Calculated properties

crystal & case & method & remark & result \\
\hline
hydroxylated rutile SnO₂(110) at terminal and bridging OH coverages of 4.7 and 4.7 per nm² & reaction O-H* + TiCl4 → O-TiCl3* + HCl (first ligand exchange), 1.29 nm² surface cell & RPBE//r2SCAN+rVV10 & not checked against measurements; includes a rearrangement after desorption; sensitive to the slab's thickness & E_des (product) -0.31 eV \\
(101̄0)-oriented AlN functionalized with a single NH₂ at every surface Al site and a single H at every surface N site & reaction NH2* + H2O2 → OOH* + NH3 (surface group's replacement), 0.93 nm² supercell & RPBE//r2SCAN+rVV10 & not checked against measurements; includes a rearrangement after desorption; other bonds change too & energy cost of releasing the product molecule from the surface into the gas phase -1.47 eV \\
Ge(111) capped by a monolayer of H, one on each topmost Ge & etch step (*Ge)SiBr3 + Br(g) → *Ge• + SiBr4(g) (Br• breaking the last Si-Ge back bond, from the Si side), 1.25 nm² surface cell & rev-vdW-DF2//r2SCAN+rVV10 & not checked against measurements; its electronic state is in doubt & reaction energy of the product desorption step 0.31 eV \\
α-cristobalite SiO₂ cut along the (101) plane and hydroxylated to 4.9 Q³ Si–OH groups per nm² & etch step (*CH2)2(*O)SiF + HF(g) + NH3(g) → (*CH2)2SiF2 + *OH + NH3(g) (HF breaking the Si-O back bond, with NH3 as the proton's relay; CH2 in place of two of the site's O neighbours), 1.63 nm² surface cell & HSE06-D3(BJ)//r2SCAN+rVV10 with a ωB97M-V cluster correction & not checked against measurements; a better way to the gas may need less & energy required to desorb the volatile reaction product 0.43 eV \\